Simulation summary

DFT (PBEsol) predicts that rock-salt LaSb in Fm-3m has a density of 6.440 g/cm³, a mean distance to the nearest neighbour of 3.227 Å, a lattice constant a of 6.454 Å and a mean distance from the Sb site to its 6 nearest neighbours of 3.227 Å. As measured, LaSb (Fm-3m) has a = 6.488 Å (NaCl type). DFT (PBE) predicts that the sodium niobium oxide Na3NbO8 in I-42m ((001) in-plane biaxial strain of +2%) has a mean electron mass of 2.40 m_e. DFT (PBE) predicts that the lead hafnium titanium oxide Pb2HfTiO6 in P4mm ((001) in-plane biaxial strain of -0.8%) has a computed band gap of 1.7 eV. MACE-MPA-0 (machine-learned potential) gives CrNi6Al in P4/mmm a lowest optical phonon at the zone centre (negative if imaginary) of 136.7 cm⁻¹. r2SCAN meta-GGA gives the zirconium vanadium carbide ZrVC2 in C2/m (uniaxial strain ε = -0.8% along [100]) a lattice constant a of 10.33 Å, a lattice constant b of 3.158 Å, a lattice constant c of 5.456 Å, a density of 6.290 g/cm³, a mean distance to the nearest neighbour of 2.171 Å and a shortest distance from C to its first shell of neighbours of 2.127 Å. MACE-MPA-0 (machine-learned potential) predicts that Heusler Co2MnGa in Fm-3m (+1.5% uniaxial strain along [110]) has a volume of 12 Å³/atom. PET-OMat-S+D3(BJ) (machine-learned potential) gives the indium gallium aluminum nitride InGa2Al3N6 in P3m1 ((10-10) in-plane biaxial strain of -2.4%) a volume of 11 Å³/atom. Stillinger-Weber (force field) gives CdZn2SeTe2 in Cm ((010) in-plane biaxial strain of +2.4%) an energy relative to the unstrained cell of 9.367 meV/atom and a mean in-plane stress, positive in tension of 2.165 GPa. DFT (PBEsol) predicts that TaGeSi in P3212 (+2% biaxial strain in the (11-20) plane, other dimensions held) has a density of states within about 0.2 eV of the Fermi level of 0.404 states/eV per atom, an energy relative to the unstrained cell of 16.79 meV/atom and a mean in-plane stress, positive in tension of 8.612 GPa. rVV10 gives cadmium iodide (CdI2) in P4_2/nmc a mean electron mass of 0.21 m_e. DFT (PBE) predicts that Al6N5P in P3m1 (+2% biaxial strain parallel to (0001), zero out-of-plane strain) has a density of states within about 0.4 eV of the Fermi level of 0.051 states/eV per atom. DFT (PBEsol) predicts that GaBAs2 in P-4m2 has a hole mass (harmonic mean over directions) of 0.159 m_e. DFT (PBEsol) gives the Mo-Ru compound MoRu in P4/mmm (remark: without LO-TO splitting) a top optical phonon of 218 cm-1. DFT (PBEsol) predicts that titanium dioxide (TiO2) in P4_2/nmc has a lattice constant a of 3.366 Å, a lattice constant c of 5.120 Å, a density of 4.572 g/cm³, a mean distance to the nearest neighbour of 1.891 Å and a shortest distance from Ti to another atom of 1.891 Å. Measurements on TiO2 (rutile, P42/mnm) find a density of 4.25 g/cm³ (synthetic). DFT (PBEsol) gives Fe2Co3Ni3 in P4mm (-1.5% uniaxial strain along [110]) a density of states within about 0.2 eV of the Fermi level of 0.816 states/eV per atom, a spin polarisation near the Fermi level of -55.22 %, a largest spin moment on one atom of 2.655 μB, an energy relative to the unstrained cell of 2.383 meV/atom and a uniaxial stress, positive in tension of -4.475 GPa. PET-OMAD-S (machine-learned potential) predicts that the tantalum tungsten titanium silicide Ta2WTiSi4 in Pmm2 has a volume of 15 Å³/atom. MACE-MPA-0 (machine-learned potential) gives the barium strontium rhodium oxide BaSrRhO4 in I4mm a volume of 15 Å³/atom. r2SCAN meta-GGA gives nickel chromate (NiCrO4) in Cmcm (uniaxial strain ε = -0.5% along [100]) a net moment of 0.3 μB/atom. DFT (PBEsol) gives the barium calcium fluoride BaCa2F6 in P-3m1 (P-3m1-ordered, unlike-pair fraction 33%) a volume of 15 Å³/atom. GFN1-xTB (tight binding) gives Ge3Si in P3m1 (+1.5% biaxial strain in the (0001) plane) an energy relative to the unstrained cell of 4.866 meV/atom and a mean in-plane stress, positive in tension of 2.080 GPa. DFT-LDA predicts that CsCaI2Br in Pmmm (+2% biaxial strain parallel to (001), zero out-of-plane strain) has an energy relative to the unstrained cell of 5.410 meV/atom and a mean in-plane stress, positive in tension of 1.119 GPa. PBE+D3(BJ) gives Al2SeS in P-6m2 a computed band gap of 1.3 eV. r2SCAN meta-GGA predicts that NiSi in P63/mmc (started as wurtzite) has a density of states within about 0.2 eV of the Fermi level of 0.421 states/eV per atom. GFN1-xTB (tight binding) predicts that RuCo2NiSi8 in C2/m has a shear modulus (Hill average) of 23.66 GPa, a Young's modulus (Hill average) of 67.08 GPa, a Poisson's ratio (Hill average) of 0.417, a longitudinal speed of sound in a polycrystal of 5.917 km/s, a transverse speed of sound in a polycrystal of 2.226 km/s and an elastic Debye temperature of 308.0 K.